- Y₁₀In₃Sn₃ (No. 189), Bi at the Sn position, 1 in every 6 substituted: vdW-DF3-opt2 density of states within about 0.4 eV of the Fermi energy 0.900 states/eV per atom
- Sr2PdAg, (110) film, about 13 Å thick, with Au for the outermost Ag: PBEsol work function φ 2.55 eV
- InGaPAs (100) surface (No. 25), film thickness 10.1 Å: r2SCAN E_surf 0.66 J/m^2
- Y4Ag (I4/mmm), (101) surface, 6.9 Å film: SOGGA (remark: doubtful: it includes the strain energy of another functional's geometry) E_surf 1.20 J/m^2
- NiCu₅Al₄ (No. 156), Si at the Al position (site 1 of 4), with 6.25% silicon: PBEsol (remark: doubtful: differences from other cells or methods may come from unequal k-meshes, smearings or other settings) density of states within about 0.4 eV of the Fermi energy 0.473 states/eV per atom
- Ca₄PdAu₂Ag (No. 166), neutral missing Au atom, supercell of 32 atoms: r2SCAN average nearest-neighbor outward relaxation at the defect site 0.011 Å, maximum displacement of a host atom from its unrelaxed position 0.045 Å
- MnFeCo₂Ni₄ (No. 12), Ti at the Mn position, 1 in every 4 substituted: PBEsol substitutional energy -1.29 eV
- PdAuSn₆Sb₂, film, in (100) orientation,, thickness ≈ 12 Å, indices referred to the ordered cell, Bi substituted for the outermost Sn: BEEF-vdW density of states within about 0.2 eV of the Fermi energy 0.515 states/eV per atom
- MoCo₂ (101̄0) surface (No. 194), film thickness 4.0 Å: EAM (force field) E_surf 2.20 J/m^2
- LaCu2P2 (P-3m1), (11-20) surface, 7.9 Å film: HSE06 (remark: doubtful: it includes the strain energy of another functional's geometry) E_surf 0.82 J/m^2
- Zr₅AlSn₂ (No. 15), neutral antisite Zr on the Sn sublattice, supercell of 32 atoms: r2SCAN average nearest-neighbor outward relaxation at the defect site -0.025 Å, maximum displacement of a host atom from its unrelaxed position 0.176 Å
- Na₂LaTlI₆ (No. 146), neutral missing I atom (site 2 of 2), supercell of 30 atoms: r2SCAN total magnetization of the cell 1 μ_B, maximum local spin moment 0.252 μ_B
- β-hafnium molybdate, vanadium at the Mo position, 1 in every 8 substituted: r2SCAN substitutional energy 1.08 eV
- NbMoCo₆ (No. 25), Fe at the Mo position, 1 in every 4 substituted: r2SCAN+rVV10 (remark: doubtful: it includes the strain energy of another functional's geometry) substitutional energy 0.04 eV
- WVS₄ (No. 8): r2SCAN+D3(BJ) density of states within about 0.2 eV of the Fermi energy 0.430 states/eV per atom
- Mn₂Ge (No. 139): PBEsol net spin moment 1.26 μB per atom
- Y₆RuSb₂ (101̄0) surface (No. 189), film thickness 21.1 Å: r2SCAN+SOC density of states within about 0.2 eV of the Fermi energy 0.901 states/eV per atom
- ZrPd2Si2 (I4/mmm), neutral Zr vacancy, 25-atom cell: r2SCAN density of states within about 0.4 eV of the Fermi energy 0.527 states/eV per atom
- LaSe₂ (lanthanum diselenide) (No. 14), Bi at the Se position (next to 1 Se), 1 in every 16 substituted: HSE06 (remark: doubtful) total magnetization of the cell 0.500 μ_B, maximum local spin moment 0.120 μ_B
- Mg₃YPd₄ (No. 123), neutral missing Pd atom, 32-atom supercell, referenced to the pure elements: r2SCAN defect formation enthalpy ΔH_f 1.61 eV
- BaW₃Se₃ (No. 176): PET-MAD-S 1.6 (machine-learned potential) bulk elastic modulus 54 GPa
- Si₅C₂Sn₃ (No. 8): MS-B86bl density of states within about 0.4 eV of the Fermi energy 0.229 states/eV per atom
- Ni₅Cu₂Ga (No. 139), neutral missing Ga atom, supercell of 32 atoms: PBEsol density of states within about 0.4 eV of the Fermi energy 1.135 states/eV per atom, electron spin polarization in an energy window around E_F -30.68 %, total magnetization of the cell 6.351 μ_B, maximum local spin moment 0.444 μ_B
- HfGeO4 (I41/a), Pb substituting for Ge, 1 in 4: r2SCAN substitutional energy 3.57 eV
- V₂AgO₆ (No. 2): r2SCAN maximum local spin moment 0.473 μ_B
- BaCa₂Br₆ (No. 162): PBEsol electron effective mass 0.34 m0
- Mg₂Rh₂Zn (No. 127): PBEsol atomic volume 15.9 Å³ per atom
- Ba5O4 (I4/m): PBEsol C33 93.56 GPa, C44 29.00 GPa, ν (Hill average) 0.258, polycrystalline P-wave velocity 3.872 km/s, v_t (polycrystal) 2.212 km/s, elastic-constant Debye temperature T_D 255.8 K
- ZrCu₄Zn (No. 216), neutral antisite Zr on the Cu sublattice, supercell of 24 atoms: LDA density of states within about 0.4 eV of the Fermi energy 0.470 states/eV per atom
- Zr₂S₃ (No. 148): HSE06 calculated bandgap 0.00 eV
- SiO₂ (silica) (No. 1), Nb at the Si position (site 2 of 4), with 12.5% niobium: PBEsol length of lattice vector a 5.088 Å, cell length b 7.005 Å, unit-cell parameter c 7.182 Å, doped-site bond distance d_avg, averaged over the 4 nearest neighbours 1.911 Å, volumetric strain based on volume per atom 2.956 %
- Ag₃CuCo₂Sn₂ (No. 166), neutral antisite Cu on the Co sublattice, supercell of 32 atoms: HISS density of states within about 0.4 eV of the Fermi energy 0.208 states/eV per atom, electron spin polarization in an energy window around E_F -12.71 %